Simulation summary

- Ba2Ca2Ni3C5 [C2/m, No. 12]: r²SCAN intensity reflection coefficient at 450 nm 33 %, intensity reflection coefficient at 550 nm 33 %, intensity reflection coefficient at 633 nm 35 %, intensity reflection coefficient at 650 nm 36 %
- Hf7B6CN2 [Cmmm, No. 65]: r²SCAN intensity reflection coefficient at 450 nm 52 %, intensity reflection coefficient at 550 nm 47 %, intensity reflection coefficient at 633 nm 48 %, intensity reflection coefficient at 650 nm 50 %
- Y4Ir3Au [P4/mmm]: r²SCAN intensity reflection coefficient at 450 nm 37 %, intensity reflection coefficient at 550 nm 42 %, intensity reflection coefficient at 633 nm 56 %, intensity reflection coefficient at 650 nm 58 %
- MgPd3Al2 [P4/mmm, No. 123]: r²SCAN intensity reflection coefficient at 450 nm 31 %, intensity reflection coefficient at 550 nm 61 %, intensity reflection coefficient at 633 nm 79 %, intensity reflection coefficient at 650 nm 82 %
- MgPt6Zn5 [Immm]: r²SCAN intensity reflection coefficient at 450 nm 52 %, intensity reflection coefficient at 550 nm 57 %, intensity reflection coefficient at 633 nm 60 %, intensity reflection coefficient at 650 nm 60 %
- YMn2Ga2C [P4/mmm, No. 123]: r²SCAN intensity reflection coefficient at 450 nm 46 %, intensity reflection coefficient at 550 nm 53 %, intensity reflection coefficient at 633 nm 56 %, intensity reflection coefficient at 650 nm 56 %
- ScZnSi [P6_3/mmc, No. 194]: r²SCAN intensity reflection coefficient at 450 nm 50 %, intensity reflection coefficient at 550 nm 52 %, intensity reflection coefficient at 633 nm 53 %, intensity reflection coefficient at 650 nm 54 %
- Hf6Si2P [P-62m, No. 189]: r²SCAN intensity reflection coefficient at 450 nm 48 %, intensity reflection coefficient at 550 nm 61 %, intensity reflection coefficient at 633 nm 60 %, intensity reflection coefficient at 650 nm 60 %
- PdAu [Pmma, No. 51]: r²SCAN intensity reflection coefficient at 450 nm 51 %, intensity reflection coefficient at 550 nm 55 %, intensity reflection coefficient at 633 nm 59 %, intensity reflection coefficient at 650 nm 59 %
- Rb2AuCdO [P2_1/m, No. 11]: r2SCAN+rVV10 intensity reflection coefficient at 450 nm 26 %, intensity reflection coefficient at 550 nm 28 %, intensity reflection coefficient at 633 nm 37 %, intensity reflection coefficient at 650 nm 39 %
- Ca2Ni4GeP3 [P-4m2]: r²SCAN intensity reflection coefficient at 450 nm 35 %, intensity reflection coefficient at 550 nm 48 %, intensity reflection coefficient at 633 nm 55 %, intensity reflection coefficient at 650 nm 56 %
- CaZrPd6 [P4/mmm, No. 123]: r²SCAN intensity reflection coefficient at 450 nm 58 %, intensity reflection coefficient at 550 nm 62 %, intensity reflection coefficient at 633 nm 56 %, intensity reflection coefficient at 650 nm 54 %
- cubic scandium dodecaboride: r²SCAN intensity reflection coefficient at 450 nm 38 %, intensity reflection coefficient at 550 nm 34 %, intensity reflection coefficient at 633 nm 31 %, intensity reflection coefficient at 650 nm 29 %
- BaIrAl9 [P6_3/mmc, No. 194]: r²SCAN intensity reflection coefficient at 450 nm 62 %, intensity reflection coefficient at 550 nm 63 %, intensity reflection coefficient at 633 nm 62 %, intensity reflection coefficient at 650 nm 62 %
- BaMgGa4 [P6/mmm]: r²SCAN intensity reflection coefficient at 450 nm 63 %, intensity reflection coefficient at 550 nm 61 %, intensity reflection coefficient at 633 nm 62 %, intensity reflection coefficient at 650 nm 62 %
- TiSn2 [Fddd, No. 70]: r²SCAN intensity reflection coefficient at 450 nm 48 %, intensity reflection coefficient at 550 nm 52 %, intensity reflection coefficient at 633 nm 53 %, intensity reflection coefficient at 650 nm 54 %